Simulation summary

| Crystal | System | Theory | Remark | Result |
|---|---|---|---|---|
| hydroxylated monoclinic HfO2(-111), with 2.3 terminal OH and 2.3 bridging OH per nm² | band of the C-C stretch of CH3 bonded to C (mixed with the rock of CH3 bonded to C; skeletal bend at S bonded to C and two Hf; the higher in wavenumber of 2 such; one mode per cell) at the reacting site after the step OH* + EtSH → SEt* + H2O, 1.3 nm² cell | DFT (PBEsol) | not checked against measurements; the product may have lower forms | infrared intensity I_⊥ (per cell, field perpendicular to the surface plane) 0.3 km/mol |
| interstitial Si near the interface of SiO2 on Si3N4 | 1.8 Å into the amorphous SiO2 from interface 1, bonded to 1 N + 2 O + 1 Si at charge +2, bonded to 2 O + 2 Si at charge 0, Fermi level at the VBM of amorphous Si3N4, against Si | r2SCAN meta-GGA | one site in one model; includes a wider rearrangement of the stack; the defect moves or rebonds away from this site; not converged with the cell's size; not checked against measurements | E_form(q = +2) -0.09 eV |